DFT results

Q: What does DFT (PBEsol) give for the (101) surface of YGa6 [P4/nbm] (4.6 Å film) (remark: doubtful)?
A: The DOS within ~0.2 eV of EF is 0.608 states/eV per atom.

Task: estimate the DFT (PBEsol) result for a (101)-oriented Ge2HfTi2 surface [P4/mbm] (12.2 Å thick layer).
Answer: DOS within ~0.2 eV of EF 0.869 states/eV per atom

Task: estimate the HSE12s result for a sheet of MnPSe4 [C2/m] (2 ML).
Answer: DOS within ~0.2 eV of EF 0.367 states/eV per atom, spin polarization near EF 16.52 % and highest spin moment of any atom 3.900 μ_B

Task: estimate the hybrid DFT (HSE06) result for the (110) surface plane of chrome carbide (Cr3C2) [Cmcm] (10.7 Å thick layer).
Answer: DOS within ~0.2 eV of EF 0.430 states/eV per atom

Task: estimate the r²SCAN+SOC result for a (110)-oriented InIr2W surface [P4/mmm] (8.1 Å thick layer) (remark: doubtful).
Answer: DOS within ~0.2 eV of EF 0.688 states/eV per atom

Q: What does SOGGA give for CaCuSn [P4/nmm]?
A: The DOS within ~0.2 eV of EF is 0.493 states/eV per atom.

Q: What does r²SCAN+SOC give for a (100)-oriented MoNb8V2 surface [C2/m] (22.6 Å thick layer)?
A: The DOS within ~0.2 eV of EF is 1.306 states/eV per atom.

Task: estimate the hybrid DFT (HSE06) result for a (10-10) film of Hf2Mn3Fe (about 12 Å thick (on the ordered crystal's own axes)).
Answer: DOS within ~0.2 eV of EF 0.323 states/eV per atom, spin polarization near EF 11.84 % and highest spin moment of any atom 3.859 μ_B

Q: What does DFT (PBEsol) give for Ni2SiZr [P63/mmc]?
A: The DOS within ~0.2 eV of EF is 0.687 states/eV per atom, the arithmetic mean of the Voigt and Reuss shear moduli is 93.94 GPa, the E_VRH is 241.9 GPa, the elastic stiffness c11 is 331.6 GPa, the elastic stiffness c12 is 149.5 GPa and the elastic stiffness c13 is 113.3 GPa.

Task: estimate the r²SCAN+D3(BJ)-ATM+SOC result for a (010)-oriented Pd2Si2Zr surface [Cmc21] (16.8 Å thick layer).
Answer: DOS within ~0.2 eV of EF 0.458 states/eV per atom

Task: estimate the DFT (PBEsol) result for CaNi3Sr [P3m1].
Answer: DOS within ~0.2 eV of EF 0.867 states/eV per atom, arithmetic mean of the Voigt and Reuss shear moduli 21.24 GPa, E_VRH 54.57 GPa, elastic stiffness c11 131.1 GPa, elastic stiffness c12 42.66 GPa and elastic stiffness c13 8.15 GPa

Task: estimate the DFT (r2SCAN) result for Cr5V3 [P4/mmm].
Answer: DOS within ~0.2 eV of EF 0.600 states/eV per atom

Q: What does hybrid DFT (HSE06) give for IrNi [R-3m]?
A: The DOS within ~0.2 eV of EF is 0.826 states/eV per atom and the average vF is 6.007 10⁵ m/s.

Task: estimate the hybrid DFT (HSE06) result for a (10-10)-oriented Co3FeNi8 surface [P-31m] (3.7 Å thick layer) (remark: doubtful: the cells may be in different spin or electronic states, so their differences needn't come from the stated change).
Answer: DOS within ~0.2 eV of EF 0.219 states/eV per atom, spin polarization near EF 9.68 % and highest spin moment of any atom 3.316 μ_B

Q: What does WC give for a (001)-oriented BNiTa surface [Cmcm] (4.6 Å thick layer) (remark: doubtful)?
A: The DOS within ~0.2 eV of EF is 0.872 states/eV per atom.

Task: estimate the MGGAC result for a (0001)-oriented Nb2W5 surface [R-3m] (19.3 Å thick layer).
Answer: DOS within ~0.2 eV of EF 0.595 states/eV per atom

Q: What does r²SCAN+SOC give for a (100)-oriented LaPSc surface [I4/mmm] (6.3 Å thick layer)?
A: The DOS within ~0.2 eV of EF is 1.064 states/eV per atom.

Task: estimate the DFT (PBEsol) result for a (11-20)-oriented Mo2Ru5 surface [R-3m] (6.7 Å thick layer).
Answer: DOS within ~0.2 eV of EF 1.224 states/eV per atom

Task: estimate the BEEF-vdW result for a (11-20)-oriented Al3CuY2 surface [P3m1] (6.6 Å thick layer).
Answer: DOS within ~0.2 eV of EF 0.796 states/eV per atom

Q: What does HISS give for a (110)-oriented Al4Ir3Pt surface [P4/mmm] (10.3 Å thick layer)?
A: The DOS within ~0.2 eV of EF is 0.353 states/eV per atom.

Task: estimate the r²SCAN-L result for IrNb3Pt2 [P4/mmm].
Answer: DOS within ~0.2 eV of EF 0.679 states/eV per atom

Q: What does DFT (PBEsol) give for a (100)-oriented CoGe2Hf2 surface [P4/mbm] (12.4 Å thick layer)?
A: The DOS within ~0.2 eV of EF is 0.422 states/eV per atom.

Task: estimate the vdW-DF3-opt1 result for a (101) film of Nb8Ru (about 9 Å thick ({310} on the underlying cubic axes), with Ta for the outermost Nb).
Answer: DOS within ~0.2 eV of EF 1.010 states/eV per atom

Q: What does DFT (r2SCAN) give for RhCo2Al3 [P4/mmm]?
A: The DOS within ~0.2 eV of EF is 0.294 states/eV per atom, the spin polarization near EF is 42.67 % and the highest spin moment of any atom is 0.444 μ_B.

Task: estimate the hybrid DFT (HSE06) result for a (10-10) film of Sb2TeY3 (~11 Å thick ({211} of the parent cubic lattice), outermost Y replaced by Sc).
Answer: DOS within ~0.2 eV of EF 0.494 states/eV per atom

Task: estimate the hybrid DFT (HSE06) result for a (10-10)-oriented C3Hf2Nb surface [P-3m1] (11.1 Å thick layer).
Answer: DOS within ~0.2 eV of EF 0.179 states/eV per atom

Task: estimate the LDA (VWN) result for a (110)-oriented CuInPd4 surface [C2/m] (10.4 Å thick layer).
Answer: DOS within ~0.2 eV of EF 0.548 states/eV per atom

Task: estimate the HSEsol result for a (10-10)-oriented Ag3Ca4Rh surface [R-3m] (7.3 Å thick layer) (remark: doubtful).
Answer: DOS within ~0.2 eV of EF 0.321 states/eV per atom

Task: estimate the DFT (PBEsol) result for a (110)-oriented AuPd4Zn5 surface [P4/mmm] (8.1 Å thick layer) (remark: doubtful).
Answer: DOS within ~0.2 eV of EF 0.427 states/eV per atom

Q: What does DFT (r2SCAN) give for Nb5VW4 [P4/mmm]?
A: The DOS within ~0.2 eV of EF is 0.866 states/eV per atom.

Task: estimate the DFT (PBEsol) result for a (10-10)-oriented Co3Fe2Ge surface [P-3m1] (10.3 Å thick layer).
Answer: DOS within ~0.2 eV of EF 0.679 states/eV per atom, spin polarization near EF -33.23 % and highest spin moment of any atom 2.954 μ_B

Task: estimate the DFT (PBEsol) result for InPd4Sb3 [Imm2].
Answer: DOS within ~0.2 eV of EF 0.472 states/eV per atom, arithmetic mean of the Voigt and Reuss shear moduli 31.06 GPa, E_VRH 85.91 GPa, VRH Poisson's ratio 0.383, longitudinal sound velocity vl (polycrystalline) 4.163 km s⁻¹ and transverse sound velocity vt of the polycrystalline aggregate 1.814 km s⁻¹